Calculated properties

When ZrNiIn in No. 189 is calculated with r2SCAN meta-GGA, the colour CIELAB (L*) is 80, the colour CIELAB (a*) is 0.00, the colour CIELAB (b*) is 2 and the colour CIELAB (C*) is 2. We ran r2SCAN meta-GGA on ScAu₃Al₂ in No. 194 and found that its reflectance (450 nm) is 55 %, its reflectance (550 nm) is 58 %, its reflectance (633 nm) is 59 % and its reflectance (650 nm) is 59 %. We ran r2SCAN meta-GGA on Ba₃AgTa₂O₉ in No. 12 and found that its mean electron mass is 2.10 m_e. When Hf₂Ta₄Ga₃C₃ in No. 15 is calculated with r2SCAN meta-GGA, the mean Bader basin volume (Hf) is 13.2 Å³, the mean Bader basin volume (Ta) is 14.0 Å³, the mean Bader basin volume (Ga) is 19.7 Å³ and the mean Bader basin volume (C) is 11.7 Å³.